Pb3SSeTe (space group I4mm), (100)-oriented surface, 8.7 Å slab by PBEsol => surface energy γ 0.2 J m⁻²
C54 titanium digermanide (space group Fddd), (100)-oriented surface, 11.2 Å slab by r2SCAN => surface energy γ 1.5 J m⁻²
hexagonal sodium bismuthide (space group P6_3/mmc), (0001)-oriented surface, 9.6 Å slab by WC (remark: doubtful: it includes the strain energy of another functional's geometry) => surface energy γ 0.3 J m⁻²
Al2Cu (space group Cmcm), (010)-oriented surface, 11.7 Å slab by PBEsol => surface energy γ 1.3 J m⁻²
GeSc2SeTe3 (space group Imm2), (100)-oriented surface, 8.6 Å slab by PBEsol => surface energy γ 0.3 J m⁻²
Fe3Sn (space group P6_3/mmc), (0001)-oriented surface, 6.4 Å slab by r2SCAN (remark: doubtful: it includes the strain energy of another functional's geometry) => surface energy γ 1.5 J m⁻²
MgCdTe2 (space group P3m1), (11-20) surface, 7.0 Å film by PBE => surface energy γ 0.2 J m⁻²
ordered SrZr0.5Ti0.5O3 (space group I4/m), (100)-oriented surface, 11.2 Å slab by PBEsol => surface energy γ 1.1 J m⁻²
Au (space group Fm-3m), (111) surface, 14.1 Å film by MS2 (remark: doubtful: it includes the strain energy of another functional's geometry) => surface energy γ 1.0 J m⁻²; vs expt.: Au (Fm-3m): mean surface energy = 1.4 J/m² (solid-vapor)
PtPdTe4 (space group P2_1/c), (010)-oriented surface, 9.9 Å slab by PET-OMAD-S (machine-learned potential) => surface energy γ 0.3 J m⁻²
wurtzite cuprous chloride, (11-20)-oriented surface, 7.6 Å slab by PBE => surface energy γ 0.0 J m⁻²
FeCo4 (space group C2/m), (100) surface, 3.6 Å film by MEAM (force field) => surface energy γ 2.1 J m⁻²
Ge2ScSbTe5 (space group Cm), (010) surface, 8.9 Å film by PBEsol => surface energy γ 0.3 J m⁻²
K4ZnP2 (space group R-3m), (11-20)-oriented surface, 11.3 Å slab by PBE => surface energy γ 0.3 J m⁻²
HfZrNbN3 (space group Imm2), (010) surface, 4.5 Å film by PBE => surface energy γ 1.4 J m⁻²
NiIrSi2 (space group Pmn2_1), (100)-oriented surface, 5.2 Å slab by vdW-DF-cx (remark: doubtful: it includes the strain energy of another functional's geometry) => surface energy γ 2.4 J m⁻²
ordered Hf0.5Ti0.5Si2 (space group F222), (110)-oriented surface, 8.5 Å slab by PBE (remark: doubtful: it includes the strain energy of another functional's geometry) => surface energy γ 2.2 J m⁻²
fcc iron, (001)-oriented surface, 3.5 Å slab by PBEsol (remark: not the ground state; doubtful: it includes the strain energy of another functional's geometry) => surface energy γ 2.8 J m⁻²; vs expt.: Fe (γ, Fm-3m): mean surface energy = 2.15 J/m² (high temperature, printed temperature unit doubtful)
HfMoCN (space group P3m1), (11-20) surface, 4.4 Å film by LDA => surface energy γ 3.2 J m⁻²
IrAl3 (space group C2/m), (010)-oriented surface, 7.3 Å slab by PBEsol => surface energy γ 1.7 J m⁻²
NiAs-type CrSb (space group P63/mmc), (10-10) surface, 10.3 Å film by PBE (remark: doubtful: it includes the strain energy of another functional's geometry) => surface energy γ 0.9 J m⁻²
TiMoNH (space group R3m), (11-20)-oriented surface, 5.9 Å slab by PBE => surface energy γ 2.3 J m⁻²
titania (TiO2) (space group Pnma), (010)-oriented surface, 3.7 Å slab by PET-MAD-S 1.6 (machine-learned potential) => surface energy γ 0.5 J m⁻²; vs expt.: TiO2 (rutile, P42/mnm): mean surface energy = 2.2 J/m² (surface enthalpy)
ScInAl2O6 (space group P-3m1), (10-10)-oriented surface, 8.4 Å slab by SevenNet-l3i5 (machine-learned potential) => surface energy γ 1.0 J m⁻²